Within r2SCAN on r2SCAN+rVV10 geometries, a C atom (in C4F5; bonded to C and F, and to O of the surface) of reacted hexafluorobutadiene (split into F (on Hf) and C4F5 (on O)) on hydroxylated monoclinic HfO2(-111), with 2.3 terminal OH, 2.3 bridging OH and 2.3 H2O per nm² (coverage 0.76 per nm²) (remark: other products may be lower) is found to have a Bader charge on C in the ground state of 1.18 e, a net Bader charge of the core-ionized carbon atom, core-hole charge included of 0.15 e and a screening electrons gained by the adsorbate with the core hole (Bader count, which overstates charge transfer) of 0.76.